DFT results

We ran HSE06 at r²SCAN's lattice on the vacancy-silicon pair (V_Zn–Si_Ga) in InGaZnO4 (indium gallium zinc oxide) (space group No. 10) (ordered rows of Ga and Zn, defect charge -1, C1 point symmetry) and found that its average Si–O bond length over 4 bonds to the defect Si is 1.651 Å.